AlGe27C4 (Cm) by SOGGA -> average DOS within approximately ±0.4 eV of the Fermi level 0.138 states/eV per atom
Ba3In2As4 (C2/m), (110) surface, 12.5 Å film by PBEsol -> specific surface energy 0.49 J/m^2
Ca2Pt3Sn (R-3m), Ni substituting for Pt, 1 in 12 by HSE06 -> average DOS within approximately ±0.4 eV of the Fermi level 0.327 states/eV per atom
CaYS2, (110)-cut slab, about 11 Å thick ({100} on the underlying cubic axes), with Sr for the outermost Ca by AM05 -> average DOS within approximately ±0.2 eV of the Fermi level 0.279 states/eV per atom
BaTiAsPO8 (P3) by EV93 (remark: doubtful) -> effective mass of electrons 4.36 m_e
Cd2SnSiP4 (I-4), (100) surface, 8.6 Å film by LDA (remark: doubtful: it includes the strain energy of another functional's geometry) -> specific surface energy 0.96 J/m^2
MgRuNiGa (F-43m), neutral point defect Ni_{Ru}, 32-atom cell, from the pure elements by r²SCAN+rVV10 -> defect formation enthalpy ΔHf -0.46 eV
alpha-Li2O, point defect Sb_{Li}, 1 in 16 by HSE06 -> energy of substitution 6.26 eV
ZrTa2MoS8 (Pmm2), neutral point defect V_{Ta} (site 2 of 2), 24-atom cell by rVV10 (remark: doubtful: the cell, or its vacuum, may be too small for this result) -> average DOS within approximately ±0.4 eV of the Fermi level 0.463 states/eV per atom, spin polarization near the Fermi level 4.31 %, total spin moment per cell 1.386 μB, maximum spin magnetic moment on a single atom 0.330 μB
Sc2Hf3N4 (P-3m1), W substituting for Hf (3-fold site), 1 in 12 by r²SCAN -> energy of substitution 1.40 eV
Ti4FePd3 (P4/mmm), (110) surface, 8.0 Å film by PBEsol -> specific surface energy 2.09 J/m^2
MgTl2MnF6 (Fm-3m) by r²SCAN -> calculated largest energy gap near the Fermi level 3.145 eV, calculated highest occupied to lowest unoccupied eigenvalue gap 3.145 eV
BaCoSi2 (Pmmn) by r²SCAN -> average DOS within approximately ±0.2 eV of the Fermi level 0.514 states/eV per atom
MgTiPt6 (P4/mmm), neutral point defect V_{Mg}, 32-atom cell, from the pure elements by r²SCAN+SOC (remark: doubtful: it includes the strain energy of another functional's geometry) -> defect formation enthalpy ΔHf 3.32 eV
AgZnPO4 (I-4), (100) surface, 10.2 Å film by PBEsol -> E_vac − E_VBM 6.93 eV
Cr2Co (I4/mmm) by MEAM (force field) (remark: doubtful: it relaxed to a cell whose proportions differ from the given one's by over 8%) -> lowest Γ-point phonon frequency excluding acoustic modes (imaginary reported as negative) 113.8 cm⁻¹
RhPt4Al5 (P4/m), (101) surface, 5.6 Å film by MACE-MPA-0 (machine-learned potential) -> specific surface energy 1.45 J/m^2
Mg2AgAlS4 (I-42m), (100) surface, 14.2 Å film by r²SCAN -> EA 4.52 eV
Ba5Mg (C2/m) by SOGGA (remark: doubtful: it includes the strain energy of another functional's geometry) -> enthalpy of formation 0.03 eV/atom
HfZr2Ti5N4 (Pmm2), point defect P_{N} (next to 1 Hf and 5 Ti), 1 in 12 by MACE-MPA-0 (machine-learned potential) -> energy of substitution 2.16 eV
Ga6AlAsSb6 (Imm2), neutral point defect Al_{Sb} (site 2 of 3), 28-atom cell, from the pure elements by MACE-MPA-0 (machine-learned potential) -> defect formation enthalpy ΔHf 1.09 eV
Sc2NiGa (P4/mmm), (110) surface, 9.1 Å film by r²SCAN -> specific surface energy 1.39 J/m^2
LaRuIrB2 (I-4m2) by SG4 -> calculated bandgap 0.00 eV
Hf4B3C (Pm-3m) by r²SCAN -> average DOS within approximately ±0.4 eV of the Fermi level 0.430 states/eV per atom